Simulation summary

With r2SCAN+rVV10, we obtain for the CdSe(10-10) [P6<sub>3</sub>mc]/Ca<sub>4</sub>As<sub>2</sub>O(001) [I4/mmm] interface a work of separation per unit area of 0.79 J/m2, a shortest distance across the interface of 2.66 Å and an interfacial dipole shift of 1.70 eV.
Calculations on Cmc21 MoP2(010) on Pnma Ca2SiO4(110) with r2SCAN+rVV10 (remark: this method failed a lab check: work of separation) yield a work of separation per unit area of 0.30 J/m2.